W3Ru3Cd in Pbcm by r2SCAN => volume per atom 15.6 Å³/atom
Se₆Si₂SnTi in R3 by r²SCANh => volume per atom 25.9 Å³/atom
AcRhS₃ in Pnma by r²SCAN+rVV10 => volume per atom 20.5 Å³/atom
Be₂GaMnNi₄ in P4/nmm by r2SCAN => volume per atom 10.3 Å³/atom
FMg₂Se₄V in P2₁/m by r²SCAN+rVV10 => volume per atom 19.5 Å³/atom
Li2HgSiTe4 in I-4 by r²SCAN+rVV10 => volume per atom 30.5 Å³/atom
AlF₇Se in P1, ISPIN = 1 by r2SCAN => volume per atom 14.9 Å³/atom
NiO₃Pd in C2/m by r²SCAN+U => volume per atom 11.2 Å³/atom